First-principles data

CaPd2Ge2 in #139, (001) in-plane biaxial strain of -1.5%
functional: r2SCAN meta-GGA
remark: doubtful
ΔE vs. the undeformed cell: 2.536 meV per atom

ordered Ge0.25Si0.75 in #5
functional: PET-MAD-S 1.6 (machine-learned potential)
E_form: 0.20 eV atom⁻¹

Ti2ZrCN2 in #156, uniaxial strain ∥ [1-100]: +2%
functional: r2SCAN meta-GGA
electronic DOS in a window of about ±0.2 eV centered on the Fermi energy: 0.373 states/eV per atom
ΔE vs. the undeformed cell: 5.535 meV per atom
tension-positive uniaxial stress: 8.356 GPa

PtPdNi2Ge4 in #6, (001) in-plane biaxial strain of +1.5%
functional: DFT (PBEsol)
electronic DOS in a window of about ±0.2 eV centered on the Fermi energy: 0.291 states/eV per atom
ΔE vs. the undeformed cell: 3.965 meV per atom
avg. in-plane stress (+ = tension): 2.916 GPa